{"formula": "NaCd2GaSe2S2", "sg": "Fmm2", "xc": "HSE06", "remark": "doubtful: it includes the strain energy of another functional's geometry", "formation energy referenced to the I-42m phases of NaCd2GaS4 and NaCd2GaSe4 [meV atom⁻¹]": 4.776}